Relaxed structures from a DFT study of these cases:
- Mg on Ga's site with added H near the interface of Al2O3 on GaN(0001)
- Mg on Ga's site near the interface of Al2O3 on GaN(0001)

They can include metastable forms and reference structures, such as a clean host or a free molecule. Learned potentials proposed many of the starting structures, and made any amorphous part.

A periodic cell (Al52Ga74H4MgN75O79, charge +1), relaxed in r2SCAN:
285
Lattice="11.4785 0 0 -0.4415 11.47 0 -0.3313 -0.3754 23.6772" pbc="T T T"
N 7.86 5.502 0.042
N 0.793 10.093 0.035
N 8.739 2.463 0.107
N 2.525 4.011 0.082
N 10.952 4.792 0.12
N 6.539 0.179 0.228
N 0.336 1.694 0.186
N 4.748 6.269 0.166
N 1.684 7.068 0.248
N 6.964 8.558 0.151
N 3.906 9.37 0.187
N 10.044 7.837 0.291
N 9.153 10.893 0.282
Ga 5.158 1.49 0.665
Ga 2.158 2.199 0.694
Ga 7.354 3.743 0.666
Ga 4.311 4.474 0.745
Ga 2.544 10.632 0.734
Ga 8.3 0.739 0.841
Ga 10.474 3.016 0.757
Ga 1.222 5.25 0.792
Ga 9.575 6.01 0.795
Ga 6.554 6.755 0.764
Ga 3.482 7.579 0.807
Ga 0.342 8.363 0.823
Ga 5.67 9.834 0.816
Ga 10.966 11.343 0.786
Ga 8.684 9.089 0.877
N 5.188 1.451 2.662
N 2.114 2.211 2.669
N 10.505 2.981 2.715
N 7.399 3.737 2.673
N 4.309 4.499 2.712
N 1.23 5.273 2.739
N 6.532 6.795 2.729
N 2.543 10.631 2.705
N 10.957 11.384 2.734
N 8.291 0.702 2.772
N 9.615 6.024 2.75
N 3.439 7.571 2.75
N 0.357 8.339 2.763
N 8.727 9.099 2.804
N 5.653 9.864 2.757
Ga 3.435 0.946 3.332
Ga 0.357 1.707 3.349
Ga 5.644 3.224 3.325
Ga 6.512 0.194 3.358
Ga 8.732 2.493 3.361
Ga 2.551 3.985 3.352
Ga 10.945 4.757 3.378
Ga 7.844 5.507 3.352
Ga 4.766 6.281 3.35
Ga 1.675 7.053 3.386
Ga 10.063 7.811 3.381
Ga 6.96 8.576 3.396
Ga 3.874 9.365 3.359
Ga 0.799 10.12 3.393
Ga 9.183 10.893 3.386
N 6.522 0.194 5.311
N 3.427 0.952 5.295
N 0.351 1.707 5.31
N 8.745 2.481 5.321
N 5.646 3.237 5.29
N 2.542 3.996 5.315
N 10.946 4.759 5.334
N 7.851 5.528 5.307
N 4.761 6.301 5.308
N 1.666 7.055 5.337
N 10.067 7.818 5.334
N 6.97 8.598 5.341
N 3.872 9.367 5.312
N 0.788 10.117 5.339
N 9.188 10.893 5.336
Ga 5.189 1.461 5.941
Ga 7.41 3.75 5.947
Ga 4.314 4.513 5.923
Ga 6.533 6.808 5.946
Ga 3.432 7.581 5.947
Ga 11.393 -0.068 5.983
Ga 8.293 0.694 5.955
Ga 2.105 2.215 5.97
Ga 10.512 2.976 5.976
Ga 1.225 5.274 5.987
Ga 9.614 6.036 5.962
Ga 0.345 8.335 5.992
Ga 8.75 9.104 5.967
Ga 5.638 9.882 5.951
Ga 2.55 10.644 5.962
N -0.069 -0.077 7.931
N 8.304 0.678 7.908
N 5.186 1.463 7.886
N 2.103 2.214 7.931
N 10.527 2.962 7.937
N 7.422 3.748 7.894
N 4.317 4.523 7.868
N 9.614 6.027 7.906
N 6.55 6.824 7.89
N 3.434 7.587 7.891
N 0.354 8.327 7.94
N 8.774 9.102 7.912
N 5.642 9.893 7.898
N 2.552 10.647 7.902
N 1.221 5.272 7.951
Ga 8.747 2.461 8.542
Ga 5.645 3.246 8.502
Ga 4.776 6.311 8.49
Ga 6.992 8.624 8.516
Ga 3.873 9.373 8.537
Ga 6.523 0.212 8.552
Ga 3.436 0.945 8.582
Ga 0.359 1.679 8.636
Ga 2.575 3.993 8.553
Ga 10.914 4.759 8.586
Ga 7.855 5.535 8.561
Ga 1.685 7.067 8.604
Ga 10.071 7.79 8.613
Ga 0.808 10.107 8.618
Ga 9.209 10.885 8.578
N 5.64 3.273 10.422
N 4.8 6.332 10.408
N 6.989 8.685 10.441
N 6.502 0.263 10.494
N 3.426 0.967 10.528
N 8.746 2.461 10.475
N 2.606 3.99 10.51
N 7.809 5.532 10.515
N 1.748 7.013 10.539
N 10.013 7.747 10.521
N 3.865 9.394 10.472
N 0.843 10.121 10.524
N 9.232 10.895 10.521
N 0.352 1.664 10.625
N 10.879 4.759 10.553
Ga 1.223 5.251 11.03
Ga 7.395 3.732 11.06
Ga 4.379 4.574 11.079
Ga 6.524 6.888 11.078
Ga 3.486 7.605 11.094
Ga 8.784 9.119 11.106
Ga 5.636 9.944 11.069
Ga 8.291 0.682 11.18
Ga 5.162 1.544 11.171
Ga 2.128 2.233 11.222
Ga 10.474 2.951 11.155
Ga 2.538 10.656 11.197
Ga 9.53 6.052 11.285
Ga -0.49 11.285 11.296
Mg 0.337 8.31 11.423
H 8.328 0.604 12.71
O 6.602 7.401 12.833
O 4.813 1.945 12.935
O 7.32 3.372 12.874
O 4.778 4.786 12.912
O 1.096 5.037 12.854
O 3.895 7.508 12.886
O 9.093 8.965 12.929
O 5.348 9.999 12.878
O 1.836 2.467 13.056
O 10.385 3.007 13.08
O 9.027 6.125 13.14
O -0.216 10.674 13.074
O 2.57 10.859 13.081
O 0.215 7.835 13.339
Al 8.158 7.68 13.681
Al 5.605 3.314 13.752
Al 0.493 3.6 13.809
Al 5.309 8.382 13.815
Al 8.72 2.902 13.895
Al 4.03 6.068 13.925
Al 4.173 10.889 13.935
Al 0.838 6.361 14.004
Al 10.597 9.177 14.112
Al 1.137 11.165 14.307
Al 2.826 2.421 14.552
O 8.644 1.323 14.744
O -0.305 5.195 14.842
O 2.447 6.173 14.784
Al 9.326 5.727 14.926
O 6.967 8.624 14.863
O 5.521 0.472 15.01
O 4.12 3.606 14.995
O 4.247 9.417 14.968
O 0.391 0.82 15.128
O 5.094 6.862 15.055
O 9.602 7.612 15.126
O 3.024 0.761 15.226
O 6.648 2.974 15.227
O 8.969 4.007 15.199
O 9.45 10.236 15.227
O 0.724 9.691 15.273
Al 10.133 0.496 15.367
O 1.351 3.16 15.381
Al 7.015 1.168 15.592
O 7.52 5.931 15.67
Al 7.962 9.637 15.956
Al 6.502 7.317 16.136
Al 7.455 4.212 16.304
Al 4.488 0.84 16.5
Al 2.419 6.485 16.528
Al 0.612 1.963 16.633
Al -0.173 5.04 16.642
O 7.252 11.096 16.558
Al 4.343 3.965 16.728
Al 4.06 9.155 16.659
O 10.322 1.41 16.853
O 0.744 6.462 16.897
O 2.574 8.214 16.856
Al 0.982 9.13 16.908
O 9.724 5.816 16.978
Al 9.607 7.601 17.038
O 7.958 8.275 17.105
O 6.136 1.438 17.207
O 3.806 2.371 17.276
O 5.917 4.52 17.375
O 3.234 5.212 17.433
O 5.315 8.05 17.351
O 10.773 8.886 17.442
O -0.046 3.53 17.523
O 3.963 10.751 17.457
O 8.497 3.808 17.787
Al 9.568 2.454 18.031
Al 7.141 0.372 18.081
O 1.506 1.386 18.11
O 1.559 9.862 18.494
Al 9.054 5.35 18.706
O 8.487 1.189 18.766
Al 3.288 2.321 18.961
O 9.691 7.22 19.016
Al 5.066 7.677 19.067
Al 10.265 9.3 19.121
Al 1.523 -0.017 19.215
Al 5.884 4.638 19.199
O 5.897 10.795 19.249
O -0.635 11.016 19.315
Al 0.3 3.46 19.4
O 2.122 3.673 19.355
Al 2.922 5.317 19.378
O 4.644 6.013 19.439
O 3.743 8.813 19.437
O 8.676 10.12 19.362
Al 4.082 10.655 19.356
O 10.56 2.186 19.519
O 10.699 4.952 19.471
O 1.668 6.642 19.462
O 3.388 0.611 19.606
Al 9.853 0.495 19.682
O 4.796 3.273 19.671
O 7.525 5.208 19.71
Al 1.939 8.444 19.658
Al -0.198 6.665 19.821
O 6.493 8.093 19.94
Al 7.104 9.688 19.863
O 0.11 8.503 20.087
O 1.573 -0.273 21.145
O 6.722 2.082 21.35
O 0.53 3.614 21.323
O 3.035 5.137 21.307
O 3.975 10.628 21.328
O 9.315 0.629 21.417
Al 5.231 2.941 21.546
O 5.8 4.768 21.539
O 2.034 8.652 21.479
O 3.403 2.289 21.564
O 8.954 3.859 21.583
Al 7.596 5.132 21.643
O 10.786 6.322 21.566
O 7.231 9.761 21.637
Al 3.163 0.462 21.671
O 8.017 6.92 21.73
O 10.021 9.265 21.745
O 4.827 7.645 21.751
Al 0.469 9.594 21.759
Al 8.342 2.133 21.89
Al 2.23 3.642 21.866
Al 10.602 4.522 21.906
Al 6.628 8.07 21.882
Al 4.474 5.898 21.973
Al 3.663 9.008 22.003
Al 9.626 7.528 22.138
Al 8.756 10.478 22.138
H -0.015 1.299 22.841
H 6.242 -0.224 22.883
H 1.349 6.72 22.905
N 3.092 0.516 23.653
N 5.259 2.87 23.655

A periodic cell (Al52Ga74H4MgN75O79, charge -1), relaxed in r2SCAN:
285
Lattice="11.4785 0 0 -0.4415 11.47 0 -0.3313 -0.3754 23.6772" pbc="T T T"
N 7.864 5.501 0.036
N 0.794 10.093 0.03
N 8.743 2.461 0.105
N 2.527 4.01 0.082
N 10.956 4.79 0.118
N 6.966 8.558 0.146
N 6.542 0.178 0.225
N 0.339 1.693 0.184
N 4.75 6.269 0.163
N 1.687 7.067 0.245
N 3.908 9.371 0.186
N 10.048 7.836 0.285
N 9.155 10.892 0.278
Ga 5.162 1.489 0.674
Ga 2.16 2.198 0.703
Ga 7.358 3.742 0.674
Ga 2.546 10.631 0.743
Ga 8.303 0.737 0.848
Ga 10.477 3.014 0.766
Ga 4.314 4.474 0.753
Ga 1.225 5.249 0.801
Ga 9.58 6.009 0.802
Ga 6.557 6.754 0.771
Ga 3.485 7.578 0.816
Ga 0.345 8.362 0.83
Ga 5.673 9.834 0.824
Ga 10.967 11.342 0.793
Ga 8.687 9.086 0.883
N 5.189 1.452 2.659
N 2.115 2.212 2.668
N 10.506 2.982 2.714
N 7.399 3.738 2.669
N 4.311 4.499 2.71
N 1.231 5.274 2.738
N 9.616 6.024 2.747
N 6.534 6.796 2.726
N 3.441 7.571 2.749
N 2.544 10.632 2.703
N 10.957 11.384 2.732
N 8.291 0.702 2.771
N 0.358 8.34 2.76
N 8.727 9.099 2.801
N 5.654 9.865 2.756
Ga 3.435 0.946 3.343
Ga 5.644 3.226 3.335
Ga 6.512 0.195 3.368
Ga 0.357 1.708 3.359
Ga 8.731 2.494 3.371
Ga 2.551 3.987 3.363
Ga 10.946 4.759 3.388
Ga 7.844 5.509 3.361
Ga 4.766 6.283 3.361
Ga 1.676 7.055 3.396
Ga 10.064 7.812 3.392
Ga 6.96 8.578 3.406
Ga 3.873 9.366 3.37
Ga 0.799 10.121 3.403
Ga 9.183 10.893 3.397
N 6.522 0.193 5.312
N 3.429 0.951 5.295
N 0.352 1.707 5.31
N 8.745 2.482 5.322
N 5.648 3.236 5.29
N 2.544 3.996 5.315
N 10.948 4.76 5.334
N 7.853 5.528 5.307
N 4.763 6.301 5.308
N 1.668 7.055 5.335
N 10.068 7.819 5.334
N 6.971 8.598 5.341
N 3.872 9.367 5.313
N 0.788 10.117 5.339
N 9.188 10.893 5.336
Ga 4.318 4.512 5.932
Ga -0.084 -0.071 5.992
Ga 8.294 0.692 5.965
Ga 5.191 1.459 5.951
Ga 2.108 2.214 5.978
Ga 10.514 2.976 5.983
Ga 7.412 3.75 5.955
Ga 1.229 5.275 5.995
Ga 9.617 6.036 5.97
Ga 6.535 6.806 5.954
Ga 3.434 7.579 5.958
Ga 0.35 8.333 6.003
Ga 8.752 9.103 5.977
Ga 5.638 9.88 5.962
Ga 2.551 10.641 5.973
N -0.075 -0.073 7.933
N 8.297 0.685 7.912
N 5.183 1.467 7.892
N 2.101 2.216 7.932
N 10.522 2.968 7.938
N 7.418 3.753 7.898
N 4.317 4.526 7.871
N 9.613 6.032 7.907
N 6.549 6.827 7.892
N 3.433 7.589 7.894
N 0.353 8.331 7.94
N 8.769 9.108 7.914
N 5.638 9.896 7.902
N 2.548 10.649 7.906
N 1.222 5.274 7.952
Ga 8.742 2.467 8.543
Ga 5.64 3.25 8.509
Ga 4.773 6.318 8.494
Ga 6.987 8.632 8.519
Ga 3.865 9.377 8.542
Ga 6.516 0.216 8.557
Ga 3.428 0.946 8.585
Ga 0.352 1.684 8.633
Ga 2.571 3.997 8.553
Ga 10.913 4.768 8.584
Ga 7.853 5.543 8.562
Ga 1.68 7.075 8.614
Ga 10.071 7.802 8.614
Ga 0.8 10.11 8.623
Ga 9.202 10.891 8.578
N 5.639 3.271 10.432
N 4.804 6.334 10.412
N 6.982 8.687 10.446
N 6.495 0.265 10.503
N 3.423 0.962 10.535
N 8.742 2.469 10.479
N 2.606 3.983 10.511
N 7.815 5.534 10.518
N 1.744 7.015 10.547
N 10.011 7.76 10.521
N 3.859 9.393 10.481
N 0.831 10.129 10.529
N 9.219 10.904 10.523
N 0.345 1.674 10.625
N 10.884 4.765 10.555
Ga 1.238 5.253 11.011
Ga 10.478 2.959 11.135
Ga 7.396 3.735 11.054
Ga 4.38 4.576 11.064
Ga 6.527 6.885 11.062
Ga 3.485 7.591 11.077
Ga 8.785 9.112 11.083
Ga 5.632 9.935 11.053
Ga 8.291 0.681 11.171
Ga 5.158 1.541 11.168
Ga 2.128 2.23 11.202
Ga 2.534 10.645 11.183
Ga 9.539 6.057 11.255
Ga -0.488 11.286 11.27
Mg 0.348 8.294 11.374
H 8.315 0.647 12.707
O 6.595 7.389 12.834
O 4.813 1.941 12.948
O 7.318 3.384 12.883
O 4.764 4.782 12.918
O 1.096 5.034 12.85
O 3.888 7.508 12.888
O 9.082 8.978 12.93
O 5.357 9.992 12.877
O 1.837 2.463 13.054
O 10.389 3.008 13.081
O 9.024 6.13 13.136
O -0.227 10.691 13.081
O 2.572 10.868 13.091
O 0.21 7.85 13.33
Al 5.604 3.321 13.741
Al 8.155 7.682 13.656
Al 0.501 3.592 13.788
Al 5.304 8.372 13.795
Al 8.729 2.901 13.88
Al 4.018 6.069 13.918
Al 4.182 10.878 13.917
Al 0.829 6.368 13.975
Al 10.591 9.195 14.071
Al 1.135 11.172 14.291
Al 2.83 2.427 14.54
O 8.64 1.332 14.758
O -0.312 5.218 14.841
O 2.43 6.181 14.784
Al 9.321 5.73 14.905
O 6.963 8.615 14.862
O 5.511 0.461 15.014
O 4.113 3.611 15.004
O 4.246 9.409 14.963
O 0.389 0.829 15.123
O 5.083 6.851 15.061
O 9.593 7.607 15.129
O 6.631 2.974 15.237
O 8.966 4.007 15.194
O 9.452 10.235 15.23
O 3.01 0.785 15.251
O 0.736 9.71 15.278
Al 10.133 0.496 15.356
O 1.345 3.171 15.378
Al 7.004 1.17 15.585
O 7.515 5.924 15.683
Al 7.963 9.63 15.944
Al 6.495 7.312 16.124
Al 7.457 4.207 16.302
Al 4.474 0.839 16.495
Al 2.41 6.475 16.527
Al 0.615 1.957 16.62
Al -0.182 5.028 16.631
Al 4.055 9.147 16.649
O 7.245 11.086 16.551
Al 4.349 3.964 16.73
O 10.325 1.39 16.856
O 2.565 8.208 16.86
Al 0.985 9.148 16.905
O 9.722 5.815 16.99
O 0.751 6.422 16.952
Al 9.607 7.6 17.021
O 7.96 8.278 17.108
O 6.131 1.428 17.207
O 3.813 2.374 17.294
O 5.313 8.049 17.349
O 5.921 4.513 17.388
O 3.245 5.215 17.436
O 10.782 8.874 17.443
O -0.065 3.517 17.519
O 3.958 10.744 17.453
O 8.499 3.8 17.787
Al 9.577 2.448 18.022
Al 7.143 0.363 18.07
O 1.494 1.383 18.109
O 1.564 9.867 18.497
Al 9.058 5.347 18.702
O 8.488 1.182 18.758
Al 3.307 2.327 18.979
O 9.695 7.226 19.026
Al 5.066 7.675 19.062
Al 10.261 9.281 19.122
Al 1.52 -0.015 19.214
Al 5.891 4.637 19.208
O 5.897 10.79 19.243
O 2.124 3.673 19.345
Al 4.079 10.652 19.348
O -0.637 11.003 19.318
Al 0.302 3.454 19.392
Al 2.926 5.316 19.375
O 4.649 6.012 19.441
O 3.744 8.81 19.433
O 8.675 10.115 19.353
O 10.56 2.179 19.519
O 10.704 4.949 19.468
O 1.68 6.641 19.48
O 3.391 0.61 19.602
Al 9.852 0.487 19.675
O 4.804 3.274 19.684
O 7.534 5.206 19.713
Al 1.943 8.444 19.658
Al -0.191 6.661 19.815
O 6.494 8.089 19.937
Al 7.104 9.683 19.857
O 0.118 8.5 20.086
O 1.574 -0.27 21.143
O 6.729 2.086 21.345
O 0.536 3.613 21.317
O 3.044 5.129 21.305
O 3.975 10.627 21.322
O 9.313 0.624 21.41
O 5.807 4.772 21.536
O 2.039 8.658 21.477
O 3.4 2.287 21.555
Al 5.238 2.942 21.564
O 8.961 3.856 21.581
O 10.79 6.318 21.561
O 7.233 9.759 21.629
Al 3.163 0.46 21.677
Al 7.603 5.132 21.654
O 8.021 6.922 21.725
O 4.828 7.645 21.746
O 10.02 9.263 21.735
Al 0.472 9.596 21.762
Al 8.347 2.131 21.894
Al 2.232 3.641 21.875
Al 10.608 4.519 21.911
Al 6.63 8.069 21.887
Al 4.476 5.898 21.977
Al 3.666 9.009 22.01
Al 9.631 7.525 22.137
Al 8.757 10.475 22.139
H -0.012 1.297 22.84
H 6.245 -0.225 22.881
H 1.352 6.718 22.902
N 3.094 0.515 23.65
N 5.261 2.87 23.647

A periodic cell (Al52Ga74H4MgN75O79, charge +1), relaxed in r2SCAN:
285
Lattice="11.4785 0 0 -0.4415 11.47 0 -0.3313 -0.3754 23.6772" pbc="T T T"
N 7.869 5.504 0.043
N 0.797 10.098 0.04
N 8.747 2.464 0.113
N 2.533 4.011 0.078
N 10.96 4.792 0.122
N 6.541 0.181 0.225
N 0.339 1.694 0.192
N 4.752 6.272 0.164
N 6.965 8.56 0.151
N 3.908 9.375 0.193
N 1.687 7.073 0.251
N 10.052 7.84 0.294
N 9.158 10.895 0.287
Ga 5.163 1.492 0.668
Ga 2.16 2.203 0.695
Ga 7.362 3.746 0.673
Ga 4.315 4.48 0.749
Ga 2.546 10.637 0.743
Ga 8.3 0.741 0.843
Ga 10.478 3.019 0.765
Ga 1.229 5.252 0.792
Ga 9.582 6.011 0.799
Ga 6.557 6.756 0.769
Ga 3.486 7.58 0.811
Ga 0.347 8.369 0.834
Ga 5.674 9.838 0.821
Ga 10.968 11.345 0.797
Ga 8.685 9.088 0.879
N 5.181 1.46 2.658
N 2.108 2.221 2.667
N 10.496 2.991 2.717
N 7.389 3.745 2.671
N 4.303 4.507 2.711
N 1.225 5.28 2.735
N 9.606 6.03 2.748
N 6.524 6.803 2.729
N 2.534 10.638 2.716
N 10.949 11.391 2.748
N 8.277 0.709 2.772
N 3.434 7.577 2.75
N 0.351 8.349 2.776
N 8.715 9.105 2.804
N 5.645 9.872 2.758
Ga 3.429 0.96 3.325
Ga 0.349 1.724 3.341
Ga 5.634 3.233 3.327
Ga 6.498 0.202 3.361
Ga 8.718 2.503 3.358
Ga 2.545 3.997 3.351
Ga 10.938 4.77 3.376
Ga 7.833 5.515 3.353
Ga 4.758 6.289 3.356
Ga 1.674 7.056 3.381
Ga 10.048 7.816 3.374
Ga 6.947 8.583 3.399
Ga 3.87 9.369 3.357
Ga 0.79 10.129 3.401
Ga 9.162 10.9 3.378
N 6.495 0.201 5.315
N 3.415 0.968 5.29
N 0.335 1.734 5.306
N 8.722 2.493 5.316
N 5.627 3.246 5.29
N 2.53 4.009 5.312
N 10.932 4.78 5.328
N 7.832 5.538 5.306
N 4.745 6.314 5.311
N 1.659 7.057 5.333
N 10.04 7.825 5.327
N 6.949 8.609 5.344
N 3.861 9.372 5.315
N 9.153 10.904 5.332
N 0.768 10.128 5.383
Ga 11.341 -0.027 5.922
Ga 8.258 0.711 5.948
Ga 5.174 1.476 5.947
Ga 7.388 3.762 5.943
Ga 4.303 4.525 5.923
Ga 6.516 6.815 5.949
Ga 0.32 8.298 5.944
Ga 2.571 10.663 5.92
Ga 2.099 2.233 5.959
Ga 10.483 3.004 5.957
Ga 1.213 5.279 5.986
Ga 9.59 6.04 5.958
Ga 3.421 7.587 5.958
Ga 8.725 9.108 5.96
Ga 5.623 9.889 5.964
N 11.35 -0.031 7.931
N 8.255 0.701 7.904
N 5.144 1.476 7.896
N 2.089 2.234 7.921
N 10.484 2.999 7.916
N 7.387 3.764 7.892
N 4.296 4.543 7.868
N 9.585 6.047 7.901
N 6.525 6.84 7.894
N 3.404 7.608 7.906
N 0.318 8.321 7.943
N 8.741 9.115 7.904
N 5.601 9.907 7.918
N 2.532 10.666 7.913
N 1.198 5.294 7.952
Ga 0.753 10.125 8.159
Ga 8.708 2.485 8.528
Ga 5.611 3.263 8.503
Ga 2.556 4.022 8.543
Ga 4.751 6.33 8.493
Ga 6.959 8.639 8.517
Ga 9.127 10.896 8.541
Ga 6.475 0.231 8.56
Ga 3.402 0.973 8.601
Ga 0.332 1.76 8.571
Ga 10.887 4.793 8.574
Ga 7.825 5.548 8.553
Ga 1.672 7.074 8.63
Ga 10.016 7.804 8.617
Ga 3.841 9.378 8.57
N 5.604 3.274 10.428
N 4.776 6.354 10.413
N 6.97 8.702 10.448
N 6.44 0.277 10.514
N 8.71 2.476 10.466
N 2.59 4.003 10.501
N 10.862 4.792 10.547
N 7.789 5.534 10.513
N 9.982 7.761 10.52
N 3.793 9.415 10.518
N 9.155 10.912 10.493
N 3.365 0.946 10.555
N 0.323 1.758 10.555
N 1.711 7.04 10.566
Ga 1.219 5.258 11.022
Ga 6.508 6.889 11.049
Ga 11.292 0.01 11.087
Ga 10.427 3.01 11.125
Ga 7.359 3.739 11.052
Ga 4.364 4.592 11.069
Ga 3.46 7.593 11.114
Ga 8.776 9.113 11.112
Ga 5.614 9.935 11.055
Ga 8.224 0.71 11.168
Ga 5.111 1.563 11.189
Ga 2.112 2.262 11.198
Ga 9.503 6.05 11.259
N 0.713 10.171 11.429
Ga 2.581 10.681 11.359
Mg 0.265 8.166 11.498
H 8.32 0.612 12.696
O 6.63 7.369 12.817
O 0.099 10.709 12.798
O 7.3 3.36 12.873
O 4.776 4.786 12.91
O 1.091 4.997 12.853
O 3.908 7.503 12.911
O 5.437 9.948 12.887
O 4.742 1.994 12.96
O 1.829 2.435 13.031
O 9.177 8.944 12.952
O 10.367 2.985 13.055
O 9.051 6.118 13.156
O 2.713 10.874 13.223
O 0.234 7.775 13.424
Al 8.174 7.659 13.651
Al 5.602 3.333 13.758
Al 0.485 3.544 13.787
Al 5.359 8.317 13.813
Al 8.708 2.883 13.88
Al 4.043 6.05 13.934
Al 0.86 6.284 14.037
Al 4.319 10.803 13.971
Al 10.594 8.979 14.269
Al 1.259 11.188 14.359
Al 2.87 2.425 14.499
O 8.621 1.299 14.73
O 2.47 6.131 14.799
O -0.304 5.147 14.855
Al 9.337 5.692 14.938
O 7.02 8.574 14.856
O 5.491 0.496 15.027
O 0.348 0.772 14.962
O 4.125 3.621 15.017
O 4.362 9.369 15.009
O 5.134 6.817 15.056
O 6.641 2.967 15.237
O 8.968 3.972 15.194
O 9.653 7.586 15.17
O 9.472 10.206 15.21
Al 10.116 0.476 15.328
O 2.957 0.821 15.328
O 1.357 3.123 15.344
O 0.71 9.694 15.257
Al 7.004 1.168 15.601
O 7.553 5.907 15.687
Al 7.981 9.608 15.957
Al 6.527 7.285 16.146
Al 7.469 4.188 16.316
Al 4.465 0.853 16.536
Al 2.434 6.478 16.534
O 7.251 11.068 16.535
Al 0.65 1.926 16.576
Al 4.354 3.967 16.749
Al -0.154 5.014 16.651
Al 4.094 9.134 16.691
O 10.36 1.4 16.789
O 2.585 8.216 16.823
O 0.754 6.452 16.88
Al 0.995 9.125 16.909
O 9.741 5.782 16.989
Al 9.622 7.565 17.093
O 7.977 8.254 17.112
O 6.15 1.418 17.22
O 3.838 2.386 17.341
O 5.936 4.517 17.392
O 5.336 8.012 17.364
O 10.786 8.874 17.442
O -0.016 3.499 17.514
O 3.246 5.216 17.451
O 3.973 10.741 17.461
O 8.521 3.771 17.789
O 1.483 1.299 18.024
Al 9.622 2.427 17.997
Al 7.166 0.345 18.071
O 1.57 9.842 18.491
O 8.534 1.156 18.72
Al 9.078 5.305 18.712
O 9.711 7.2 19.012
Al 3.406 2.344 19.052
Al 5.082 7.662 19.084
Al 10.283 9.294 19.129
Al 1.536 -0.022 19.189
Al 5.92 4.642 19.218
O 5.915 10.781 19.245
O -0.62 10.997 19.329
Al 0.33 3.439 19.392
O 2.158 3.643 19.359
Al 2.934 5.312 19.384
O 3.753 8.801 19.42
O 8.689 10.101 19.355
Al 4.097 10.646 19.362
O 10.59 2.164 19.503
O 10.734 4.937 19.456
O 4.661 5.999 19.453
O 1.682 6.634 19.458
O 3.401 0.607 19.594
Al 9.874 0.484 19.684
O 4.866 3.27 19.71
O 7.559 5.199 19.718
Al 1.949 8.437 19.666
Al -0.183 6.651 19.825
O 6.511 8.082 19.948
Al 7.12 9.676 19.869
O 0.121 8.487 20.089
O 1.59 -0.278 21.137
O 0.546 3.607 21.317
O 3.05 5.13 21.304
O 3.983 10.621 21.321
O 9.328 0.625 21.413
O 6.744 2.069 21.362
O 3.418 2.285 21.537
O 2.045 8.65 21.481
Al 5.268 2.944 21.589
O 8.973 3.852 21.584
O 5.824 4.778 21.55
O 10.791 6.31 21.562
O 7.245 9.759 21.639
Al 3.169 0.456 21.675
Al 7.619 5.135 21.664
O 8.033 6.923 21.734
O 4.833 7.648 21.746
O 10.033 9.264 21.744
Al 0.48 9.599 21.765
Al 8.361 2.129 21.901
Al 2.243 3.638 21.868
Al 10.619 4.511 21.916
Al 6.638 8.069 21.893
Al 4.485 5.899 21.976
Al 3.67 9.007 22.017
Al 9.641 7.526 22.144
Al 8.768 10.476 22.145
H -0.016 1.295 22.847
H 6.247 -0.221 22.881
H 1.349 6.729 22.908
N 3.096 0.519 23.651
N 5.265 2.874 23.652
